Computed values

compound & symmetry & case & method & remark & base-10 logarithm of the mass-action constant for pair formation at 100 °C (dilute solution, concentrations per host atom) & base-10 logarithm of the mass-action constant for pair formation at 400 °C (dilute solution, concentrations per host atom) \\
\hline
cubic Mo & Im3̄m & Al_Mo-H_i pair, 108 atoms in the defect-free supercell & RPBE on rescaled r²SCAN geometries & not checked against measurements; only an order of magnitude, with no vibrational entropy & 2.1 & 1.7 \\